Calculations on the (010) surface of Hg2Zn3S4Se [Imm2] (5.9 Å film) with GGA-PBEsol yield an ionization potential (IP) of 5.34 eV.
Calculations on the (100) polar orthorhombic ZrO2 surface (8.0 Å thick layer) with DFT-LDA yield an EA of 3.79 eV. Experimentally, ZrO2 (phase not stated) has an electron affinity of 2.07 eV.
With HSEsol, we obtain for the (010) brookite TiO2 surface [Pbca] (13.9 Å thick layer) a calculated band-gap energy of 3.66 eV. In the lab, bulk TiO2 (brookite, Pbca) shows a band gap of 3.1 eV.
With AM05, we obtain for cubic In4SeS3 [Pm-3m] a density of states within about 0.4 eV of the Fermi energy of 0.449 states/eV per atom.
Calculations on the (110) chalcopyrite TlCuSe2 surface (8.3 Å thick layer) with HSEsol yield an ionization potential (IP) of 5.48 eV.
Calculations on the (11-20) hexagonal MnSb surface [P63/mmc] (8.0 Å thick layer) with GGA-PBEsol yield an average nearest-neighbor distance ⟨dNN⟩ of 2.654 Å, an extent of the slab's atomic coordinates along the surface normal of 6.199 Å and a shortest interatomic distance of 2.647 Å.
Calculations on the (11-20) trigonal HgZnSTe surface [P3m1] (6.5 Å thick layer) with GGA-PBE yield a calculated band-gap energy of 1.39 eV.
With GGA-PBEsol, we obtain for the (100) orthorhombic NbCuCs2Se4 surface [Fddd] (7.1 Å thick layer) a calculated band-gap energy of 0.00 eV.
Calculations on HfZrNbGeO8 [P222] with DFT-LDA (remark: doubtful: it includes the strain energy of another functional's geometry) yield an alloy formation enthalpy from the P422 parent compounds HfZrNb2O8 and HfZrGe2O8 of -40.21 meV/atom.
With GGA-PBEsol, we obtain for a Cl_i[0] center in trigonal Ca2AsCl [P3m1] (supercell size: 36 atoms) a largest host-atom relaxation distance of 0.616 Å.
Calculations on hexagonal AlTi [P-6m2] with revTPSS yield a density of states within about 0.4 eV of the Fermi energy of 1.050 states/eV per atom.
With Stillinger-Weber (force field), we obtain for rhombohedral Zn4CdS4Se [R3m] a bulk modulus B of 81 GPa.